Simulation summary

According to r2SCAN, gold incorporated on the zinc sublattice (Au_Zn) in SrMg2Zn2Ge2 (strontium magnesium zinc germanide) (space group R-3m, #166) (1 in 8) (remark: doubtful) has a density of states N(E) averaged over approximately EF ± 0.4 eV of 0.202 states/eV per atom.